DFT results

Formula; Space group; Theory; Unsigned on-site spin magnetic moment (Ni, w/ SOC) [μ_B]; Total ms (with SOC) [μB per formula unit]
ZnPt₃Ni; #12; DFT (r2SCAN); 0.80; 1.08